Calculated properties

We ran GGA-PBE on Cl4Cs3La3Si2 (Cc) and found that its theoretical density is 3.577 g cm⁻³, its nearest-neighbor distance averaged over all atoms is 3.072 Å, its a is 9.325 Å, its b-axis lattice constant is 13.78 Å, its c is 15.02 Å and its β angle of the conventional unit cell is 102.8 degrees.